Computed values

- GaPt2Mg4Ge, (11-20) slab, ca. 11 Å thick, in the ordered crystal's own setting, outermost Mg sites occupied by Hg: HISS (remark: doubtful) mean density of states in a window of roughly ±0.2 eV centred on EF 0.258 states/eV per atom
- Pt2Nb3Ti4, (10-10) slab, ca. 8 Å thick, in the ordered crystal's own setting, outermost Pt sites occupied by Au: r2SCAN meta-GGA mean density of states in a window of roughly ±0.2 eV centred on EF 1.038 states/eV per atom
- GeSi3C3Sn (space group Amm2), (010) face, 13.8-Å-thick slab: r²SCAN+SOC (remark: doubtful) mean density of states in a window of roughly ±0.2 eV centred on EF 0.269 states/eV per atom
- NiPtCoSi3 (space group R3m), (11-20) face, 3.7-Å-thick slab: HSE06 hybrid DFT (remark: doubtful: the cells may differ in a second way, such as a distortion that only some of them made, so their differences needn't come from the stated change) mean density of states in a window of roughly ±0.2 eV centred on EF 0.460 states/eV per atom